Calculated properties

HgGeSe$_3$ in C222$_1$
functional: r²SCAN+rVV10
crystal density: 6.14 g/cm^3
E$_{compound}$ − E$_{competing}$ phases: 21 meV per atom
atomisation energy per atom: 2.85 eV atom⁻¹

ScRh$_3$B$_2$ (scandium rhodium boride) in P$\bar{6}$2m, spin polarisation off
functional: r2SCAN meta-GGA
crystal density: 8.28 g/cm^3
atomisation energy per atom: 6.17 eV atom⁻¹
density of states at the Fermi level: 0.377 per eV per atom

LuTiNbO$_6$ (lutetium titanium niobium oxide) in P3
functional: r2SCAN meta-GGA
crystal density: 6.28 g/cm^3
E$_{compound}$ − E$_{competing}$ phases: 46 meV per atom
atomisation energy per atom: 6.96 eV atom⁻¹

Hf2ZrHgB4 in P-6m2, No. 187
functional: r2SCAN meta-GGA
crystal density: 11.12 g/cm^3
E$_{compound}$ − E$_{competing}$ phases: 35 meV per atom
atomisation energy per atom: 6.28 eV atom⁻¹
density of states at the Fermi level: 0.18 per eV per atom

YRh$_3$C (yttrium rhodium carbide) in Pm$\bar{3}$m
functional: r2SCAN meta-GGA
crystal density: 9.51 g/cm^3
atomisation energy per atom: 6.16 eV atom⁻¹
density of states at the Fermi level: 0.09 per eV per atom

hexagonal LiBH$_4$ in P6$_3$mc
functional: r2SCAN meta-GGA
crystal density: 0.66 g/cm^3
E$_{compound}$ − E$_{competing}$ phases: 35 meV per atom
atomisation energy per atom: 3.19 eV atom⁻¹
observed: LiBH4 (phase not stated): density 0.66 g/cm³ (298 K, orthorhombic)

K$_4$H$_4$O in Cm
functional: vdW-DF-cx
crystal density: 1.65 g/cm^3

Li-Pd-Al compound Li$_3$PdAl in R3m
functional: r2SCAN meta-GGA
crystal density: 3.48 g/cm^3
atomisation energy per atom: 2.87 eV atom⁻¹
density of states at the Fermi level: 0.33 per eV per atom

Lu$_7$Ni$_2$Te$_2$ (lutetium nickel telluride) in Imm2
functional: r²SCAN+rVV10
crystal density: 10.06 g/cm^3
E$_{compound}$ − E$_{competing}$ phases: -15 meV per atom
atomisation energy per atom: 4.98 eV atom⁻¹
density of states at the Fermi level: 0.75 per eV per atom

Mg-Ni-Zn-Sn compound Mg$_3$NiZnSn$_3$ in Cm
functional: r2SCAN meta-GGA
crystal density: 5.24 g/cm^3
E$_{compound}$ − E$_{competing}$ phases: 79 meV per atom
atomisation energy per atom: 2.77 eV atom⁻¹
density of states at the Fermi level: 0.42 per eV per atom

Ca2TlPb in Fm-3m
functional: DFT (PBE)
crystal density: 6.72 g/cm^3
E$_{compound}$ − E$_{competing}$ phases: -8 meV per atom
atomisation energy per atom: 2.69 eV atom⁻¹
density of states at the Fermi level: 0.61 per eV per atom

KSrCu in P-3m1
functional: DFT (PBEsol)
crystal density: 2.54 g/cm^3
density of states at the Fermi level: 0.66 per eV per atom

zinc-blende CdTe in F$\bar{4}$3m
functional: r2SCAN meta-GGA
crystal density: 5.65 g/cm^3
E$_{compound}$ − E$_{competing}$ phases: -333 meV per atom
atomisation energy per atom: 2.24 eV atom⁻¹
observed: density 5.9 g/cm³ (298 K), cohesive energy 2.06 eV per atom (heats of formation)

Na2LiGaF6 in R3
functional: r2SCAN meta-GGA
crystal density: 3.56 g/cm^3
E$_{compound}$ − E$_{competing}$ phases: 11 meV per atom
atomisation energy per atom: 4.23 eV atom⁻¹

NaTaO2 in P63/mmc
functional: r2SCAN meta-GGA
crystal density: 9.05 g/cm^3
E$_{compound}$ − E$_{competing}$ phases: 17 meV per atom
atomisation energy per atom: 6.12 eV atom⁻¹

Sn$_3$TaS$_2$ (tin tantalum sulfide) in R3m
functional: optB86b-vdW
crystal density: 7.22 g/cm^3
density of states at the Fermi level: 0.38 per eV per atom

Rb2CdIn4As in Pmmn
functional: DFT (PBEsol)
crystal density: 5.69 g/cm^3
density of states at the Fermi level: 0.23 per eV per atom

Ra-Hg compound Ra$_3$Hg$_2$ in P4/mbm
functional: r2SCAN meta-GGA
crystal density: 7.83 g/cm^3
E$_{compound}$ − E$_{competing}$ phases: 35 meV per atom
atomisation energy per atom: 1.44 eV atom⁻¹
density of states at the Fermi level: 1.23 per eV per atom

Lu-Mg-Ni compound Lu$_4$MgNi in F$\bar{4}$3m
functional: r2SCAN meta-GGA
crystal density: 8.90 g/cm^3
E$_{compound}$ − E$_{competing}$ phases: -6 meV per atom
atomisation energy per atom: 4.14 eV atom⁻¹
density of states at the Fermi level: 1.15 per eV per atom

Rb2LiLaF6 in Fm-3m
functional: r2SCAN meta-GGA
crystal density: 4.25 g/cm^3
E$_{compound}$ − E$_{competing}$ phases: 88 meV per atom
atomisation energy per atom: 4.75 eV atom⁻¹

MgTe in F-43m
functional: r²SCAN+rVV10
crystal density: 3.78 g/cm^3
E$_{compound}$ − E$_{competing}$ phases: -492 meV per atom
atomisation energy per atom: 3.19 eV atom⁻¹
observed: MgTe (phase not stated): cohesive energy 132 kcal/mol, or 2.86 eV per atom (four-coordinate structure); MgTe (wurtzite, P63mc): density 3.85 g/cm³

Ca-Mg-In compound CaMgIn$_2$ in Fm$\bar{3}$m
functional: HSE06 hybrid DFT
crystal density: 4.77 g/cm^3

LiYSb2 in P4/nmm
functional: r2SCAN meta-GGA
crystal density: 5.72 g/cm^3
E$_{compound}$ − E$_{competing}$ phases: 24 meV per atom
density of states at the Fermi level: 0.19 per eV per atom

ScOCl in R$\bar{3}$m
functional: vdW-DF3-opt2
crystal density: 3.30 g/cm^3
E$_{compound}$ − E$_{competing}$ phases: -54 meV per atom